When RbErS2 (space group R-3m) (at 4 GPa) is calculated with DFT-PBEsol, the largest local magnetic moment (spin contribution) is 2.721 Bohr magnetons. When La2Cr2CSi2 (space group I4/mmm) (at 6 GPa) is calculated with DFT (LDA), the DOS within ~0.2 eV of EF is 0.923 states/eV per atom. We ran hybrid DFT (HSE06) on Sr2GeO4 (strontium orthogermanate) (space group Fddd) (ε_[100] = +0.8%, uniaxial) and found that its calculated Eg is 5.19 eV. We ran vdW-DF on Cs3NbO4 (space group Imm2) (ε_biax = +1.5% in the (001) plane) and found that its calculated smallest direct gap is 3.354 eV. We ran DFT-PBEsol on L12 ZrPt3 (remark: doubtful) and found that its ⟨vF⟩ is 3.804 10⁵ m/s. We ran DFT-PBEsol on Ba2SrCu3As3 (space group R32) (ε_[11-20] = -0.5%, uniaxial) and found that its DOS within ~0.4 eV of EF is 0.303 states/eV per atom, its strain energy per atom is 0.220 meV per atom and its uniaxial stress (tension positive) is -0.580 GPa. We ran vdW-DF2 on AgBGeS4 (space group I-4) and found that its V/N is 22.0 Å³ per atom. We ran DSH on CrVO4-type indium orthovanadate (at 10 GPa) and found that its calculated smallest direct gap is 6.319 eV.